DFT results

gas-phase reaction ZnMe(hmds) → ZnMe + hmds, hmds: bis(trimethylsilyl)amido by a collision-limit estimate on ωB97M-V//PBE0-D3(BJ) (remark: not checked against measurements; unsure, as CCSD(T) disagrees) -> common logarithm of an upper bound on the high-pressure-limit rate constant in s⁻¹ at 200 °C -24.3, common logarithm of an upper bound on the high-pressure-limit rate constant in s⁻¹ at 300 °C -16.7, common logarithm of an upper bound on the high-pressure-limit rate constant in s⁻¹ at 400 °C -11.3
the gas-phase reaction Cu(hfac)(PMe3) → Cu(hfac) + PMe3, hfac: hexafluoroacetylacetonato by a collision-limit estimate on ωB97M(2)//PBE0-D3(BJ) (remark: not checked against measurements) -> common logarithm of an upper bound on the high-pressure-limit rate constant in s⁻¹ at 200 °C -5.2, common logarithm of an upper bound on the high-pressure-limit rate constant in s⁻¹ at 300 °C -1.1, common logarithm of an upper bound on the high-pressure-limit rate constant in s⁻¹ at 400 °C 1.7
gas-phase reaction LaCp3(C2H4) → LaCp3 + C2H4 by a collision-limit estimate on ωB97M-V//PBE0-D3(BJ) (remark: not checked against measurements) -> common logarithm of an upper bound on the high-pressure-limit rate constant in s⁻¹ at 200 °C 12.6
gas-phase reaction B(allyl)Cl2 → BCl2 + allyl by a collision-limit estimate on ωB97M(2)//PBE0-D3(BJ) (remark: not checked against measurements) -> common logarithm of an upper bound on the high-pressure-limit rate constant in s⁻¹ at 200 °C -23.2, common logarithm of an upper bound on the high-pressure-limit rate constant in s⁻¹ at 300 °C -15.9, common logarithm of an upper bound on the high-pressure-limit rate constant in s⁻¹ at 400 °C -10.8
gas-phase reaction Si(NMe2)3(NEtMe) → Si(NMe2)3 + NEtMe by a collision-limit estimate on ωB97M(2)//PBE0-D3(BJ) (remark: not checked against measurements) -> common logarithm of an upper bound on the high-pressure-limit rate constant in s⁻¹ at 200 °C -24.8, common logarithm of an upper bound on the high-pressure-limit rate constant in s⁻¹ at 300 °C -16.7, common logarithm of an upper bound on the high-pressure-limit rate constant in s⁻¹ at 400 °C -11.1
gas-phase reaction InH2Cl → InH2 + Cl by a collision-limit estimate on CCSD(T)//PBE0-D3(BJ) (remark: not checked against measurements) -> common logarithm of an upper bound on the high-pressure-limit rate constant in s⁻¹ at 200 °C -28.5, common logarithm of an upper bound on the high-pressure-limit rate constant in s⁻¹ at 300 °C -20.7, common logarithm of an upper bound on the high-pressure-limit rate constant in s⁻¹ at 400 °C -15.3
gas-phase reaction SbCl2(NHtBu) → SbCl2 + NHtBu by a collision-limit estimate on r²SCAN-D4//PBE0-D3(BJ) (remark: not checked against measurements) -> common logarithm of an upper bound on the high-pressure-limit rate constant in s⁻¹ at 200 °C -7.3, common logarithm of an upper bound on the high-pressure-limit rate constant in s⁻¹ at 300 °C -2.6, common logarithm of an upper bound on the high-pressure-limit rate constant in s⁻¹ at 400 °C 0.8
gas-phase reaction ReO3Cl → ReO3 + Cl by a collision-limit estimate on ωB97M-V//PBE0-D3(BJ) (remark: not checked against measurements) -> common logarithm of an upper bound on the high-pressure-limit rate constant in s⁻¹ at 200 °C -26.2, common logarithm of an upper bound on the high-pressure-limit rate constant in s⁻¹ at 300 °C -18.6, common logarithm of an upper bound on the high-pressure-limit rate constant in s⁻¹ at 400 °C -13.3
gas-phase reaction SiBr3 → SiBr2 + Br by a collision-limit estimate on ωB97M(2)//PBE0-D3(BJ) (remark: not checked against measurements) -> common logarithm of an upper bound on the high-pressure-limit rate constant in s⁻¹ at 200 °C -6.1, common logarithm of an upper bound on the high-pressure-limit rate constant in s⁻¹ at 300 °C -2.2, common logarithm of an upper bound on the high-pressure-limit rate constant in s⁻¹ at 400 °C 0.5
gas-phase reaction LaCp3(OH2) → LaCp3 + H2O by a collision-limit estimate on ωB97M-V//PBE0-D3(BJ) (remark: not checked against measurements) -> common logarithm of an upper bound on the high-pressure-limit rate constant in s⁻¹ at 200 °C 9.8, common logarithm of an upper bound on the high-pressure-limit rate constant in s⁻¹ at 300 °C 10.8, common logarithm of an upper bound on the high-pressure-limit rate constant in s⁻¹ at 400 °C 11.5
gas-phase reaction Hf(vinyl)Cl3 → HfCl3 + vinyl by a collision-limit estimate on ωB97M(2)//PBE0-D3(BJ) (remark: not checked against measurements) -> common logarithm of an upper bound on the high-pressure-limit rate constant in s⁻¹ at 200 °C -21.3, common logarithm of an upper bound on the high-pressure-limit rate constant in s⁻¹ at 300 °C -14.4, common logarithm of an upper bound on the high-pressure-limit rate constant in s⁻¹ at 400 °C -9.5
the gas-phase reaction GaCl3(NHMe2) → GaCl3 + HNMe2 by a collision-limit estimate on PBE0-D3(BJ) (remark: not checked against measurements) -> common logarithm of an upper bound on the high-pressure-limit rate constant in s⁻¹ at 200 °C 1.5, common logarithm of an upper bound on the high-pressure-limit rate constant in s⁻¹ at 300 °C 4.4, common logarithm of an upper bound on the high-pressure-limit rate constant in s⁻¹ at 400 °C 6.5